First-principles data

Ni3InAl2(101) [P4/mmm], thickness t = 11.1 Å; HSE06 (remark: doubtful: it includes the strain energy of another functional's geometry); surface energy per unit area: 1.89 J/m²